DFT results

According to HSE06, InAlS2 (C2, monoclinic) (remark: doubtful: it includes the strain energy of another functional's geometry) has an E_f of -0.85 eV atom⁻¹.
At the r2SCAN+rVV10 level, Sc2Ag2C (R-3m, rhombohedral) shows an E_f of -0.38 eV atom⁻¹.
According to r2SCAN, a sheet of Pd3NiSe8 (C2/m) (1 layer) (remark: doubtful: it includes the strain energy of another functional's geometry) has an E_f of -0.27 eV atom⁻¹.
At the OFR2 level, Hf3Ti5Si8 (Pm, monoclinic) (remark: doubtful: it includes the strain energy of another functional's geometry) shows an E_f of -0.77 eV atom⁻¹.
At the AM05 level, WRhPt3Ni (Cmcm, orthorhombic) (remark: doubtful: it includes the strain energy of another functional's geometry) shows an E_f of -0.16 eV atom⁻¹.
At the PET-OMat-S (machine-learned potential) level, Nb2ReWSe8 (Cm) (remark: doubtful: it includes the strain energy of another functional's geometry) shows an E_f of -0.67 eV atom⁻¹.
At the HSE06 level, Ag2SnSe3 (Cmc21, orthorhombic) shows an E_f of -0.33 eV atom⁻¹.
According to MACE-MPA-0 (machine-learned potential), Ru3Co2Rh3 (Pmm2, orthorhombic) has an E_f of 0.08 eV atom⁻¹.
At the r2SCAN+rVV10 level, CsH2I (Pmmn, orthorhombic) shows an E_f of -0.97 eV atom⁻¹.
At the rVV10 level, Mg2SeIBr (C2/m, monoclinic) shows an E_f of -1.44 eV atom⁻¹.
At the HSE06 level, SrBiO2Cl (P21/m, monoclinic) shows an E_f of -2.06 eV atom⁻¹.
According to HSE06, BaAu2SnSb (I-4m2) (remark: doubtful: it includes the strain energy of another functional's geometry) has an E_f of -0.57 eV atom⁻¹.
According to OFR2, Ga4Al4As6BiSb (Pm, monoclinic) (remark: doubtful: it includes the strain energy of another functional's geometry) has an E_f of -0.32 eV atom⁻¹.
At the HSE06 level, Mo3MnAl2C2 (P3m1, trigonal) (remark: doubtful: it includes the strain energy of another functional's geometry) shows an E_f of -0.09 eV atom⁻¹.
According to PBEsol, AuSn4Sb3 (Pmn21, orthorhombic) has an E_f of 0.05 eV atom⁻¹.
At the AM05 level, Y2Pt6Si (R-3m, rhombohedral) (remark: doubtful: it includes the strain energy of another functional's geometry) shows an E_f of -1.05 eV atom⁻¹.